Simulation summary

[ωB97M-V//r²SCAN+rVV10 with a CCSD(T) cluster correction] Si(111) with a full layer of H, one on each top Si atom, etch step (*Si)SiH3 + HCl(g) → *SiH + SiH3Cl(g) (HCl breaking the last Si-Si back bond), A = 1.15 nm² per surface cell (remark: not checked against measurements): initial-state adsorption energy E_ads (negative values indicate binding) = -0.14 eV, reaction energy from the separated reactants to the separated products = -0.57 eV, final-state energy before desorption, relative to the separated reactants = -0.77 eV, reaction energy of the product desorption step = 0.21 eV
[PBEsol on HSE06 geometries] beta-Si3N4 in P63/m, Fe on Si's site, charge +1, spin 5/2, about Cs symmetry, nucleus: Si with 4 N at 1.72 to 1.74 Å, 3.1 Å from the atom with the most spin, mean of 2 alike (remark: a state with opposed spins is lower; not HSE06's ground state; not a gapped ground state in this method; the isotropic part lacks core polarization): ²⁹Si isotropic hyperfine coupling constant = -2.62 MHz, anisotropic ²⁹Si hyperfine constant b (A∥ = a + 2b) = -0.54 MHz
[PBEsol] C at the Σ5 (210)[001] symmetric tilt grain boundary in bcc Mo, one solute atom per 0.89 nm² (remark: the same calculation in r2SCAN missed its lab check): solute trapping energy at the most stable trap site relative to an interstitial site in bulk Mo, negative if trapped = -2.34 eV
[r²SCAN on r²SCAN+rVV10 geometries] (101)-oriented α-cristobalite SiO2 with a single-silanol surface concentration of 4.9 × 10¹⁴ cm⁻², C atom (in C2H7AlN; bonded to 3 H and C) of the adsorbed product of the step O-AlEt2* + NH3 → O-AlEt(NH2)* + C2H6 (earlier: AlEt3 monomer binds at O-H and loses Et as C2H6), adsorbate coverage of 0.61 per nm² (remark: the product may have lower forms): net Bader charge of the carbon atom in the ground state = 0.05 e, q_Bader(C) with the core hole (hole charge included) = -1.07 e, Bader electron gain ΔN of the adsorbate in response to core ionization (overestimates the transferred charge) = 0.06
[LAK on r²SCAN geometries] amorphous multicomponent oxide with In, Ga and Zn cations in a mole ratio of 2:2:1, O atom (bonded to 2 In and 1 Ga; 2.20 Å from the defect) at interstitial H (charge -1; as H on metal; nearest metals Ga at 1.8 Å, In at 1.9 Å, Ga at 2.8 Å, In at 3.1 Å and In at 3.3 Å) (remark: such values missed their lab check; a learned potential made the glass; usually not the lowest form at this charge): nuclear quadrupole coupling constant C_Q of ¹⁷O = 4.11 MHz
[transition-state theory on optB88-vdW//r²SCAN+rVV10] bare W(110), trimethoxy(phenyl)silane adsorbed, 1.13 nm² cell, gas at 10 Pa (remark: not checked against measurements; crowded by its periodic images): log10 of the equilibrium fractional coverage of the molecular (non-dissociated) precursor state at 250 °C, ignoring its reactions = 0.0
[RPBE//rev-vdW-DF2] adsorbed Al(CH2CHCH2)I2 on Al/Ni-terminated NiAl(110) (remark: the same calculation in rev-vdW-DF2 missed its lab check on binding energies; a bond is so stretched that an adsorbate may be little more than its pieces; some starts fell apart, so it may be short-lived): free energy of adsorption with harmonic vibrational contributions at 200 °C and 10 Pa = 0.65 eV, free energy of adsorption with harmonic vibrational contributions at 300 °C and 10 Pa = 0.93 eV, free energy of adsorption with harmonic vibrational contributions at 400 °C and 10 Pa = 1.22 eV
[B2GP-PLYP-D3(BJ)//ωB97X-D3(BJ)] gas-phase reaction e + C2F5Cl → C2F5 + Cl⁺ + 2e, parent molecule: chloropentafluoroethane (remark: this method's mean absolute error is over its lab check's limit): Eth (thermochemical, 0 K) = 16.37 eV